Simulation summary

Within r²SCAN molecular dynamics, one impact of a neutral 50 eV Ar atom on hydroxylated α-phase Al2O3(0001) bearing 15.3 μ-OH per nm² (normal incidence, impact parameter 1.44 Å to H (0.8 Å above the top) and 0.95 Å to O (at the top), slab at 0 K, depths below the host's highest atom, negative above it) (remark: the total energy wasn't well conserved; one trajectory, not a mean) is found to have a gain in potential energy (at 301 fs) of 15.39 eV and a gain in potential energy (at 423.5 fs) of 11.67 eV.
Within r²SCAN molecular dynamics, the recoil ejection of SiF3 from the surface of α-cristobalite SiO2(101) with 4.9 F per nm², then modified (O replaced by 2 F: 3.7 per nm²) (T = 0 K, supercell area 1.63 nm², one trajectory following a 10.96 eV outward normal recoil of the whole SiF3 species, with its Si atom 1.02 Å deeper than the topmost atom and 1 Si–O bond to the surface) is found to have a gain in potential energy (at 12.14 fs) of 1.90 eV, a gain in potential energy (at 23.99 fs) of 3.72 eV, a gain in potential energy (at 40.5 fs) of 6.09 eV, a gain in potential energy (at 67.09 fs) of 7.31 eV, a gain in potential energy (at 105.9 fs) of 7.58 eV and a gain in potential energy (at 144.9 fs) of 7.89 eV.
Within r²SCAN molecular dynamics, one impact of a neutral 50 eV Ar atom on Mo(110) with 0.5 ML O in threefold hollows, (2×1) (incidence angle 75° to the normal, impact parameters 1.77 Å (O, 1.1 Å above the top) and 0.94 Å (O, 1.1 Å above the top), 0 K, depth zero at the highest host atom, positive inward, negative outward) (remark: one trajectory, not a mean) is found to have a gain in potential energy (at 153.8 fs) of 3.46 eV and a gain in potential energy (at 196.4 fs) of 2.21 eV.
Within r²SCAN molecular dynamics, the recoil ejection of W from the surface of initially bare W(110), then modified (added O: 4.7 per nm²) (kick along the outward normal to the W atom, which has 10 W-W and 2 W-O bonds to the surface and lies 1.15 Å below the highest atom, 0.85 nm² cell at 0 K, one trajectory after a recoil of 12.58 eV) is found to have a gain in potential energy (at 15.43 fs) of 1.57 eV, a gain in potential energy (at 32.27 fs) of 3.33 eV, a gain in potential energy (at 47.24 fs) of 4.71 eV, a gain in potential energy (at 68.24 fs) of 6.14 eV, a gain in potential energy (at 89.24 fs) of 7.62 eV and a gain in potential energy (at 116.24 fs) of 9.44 eV.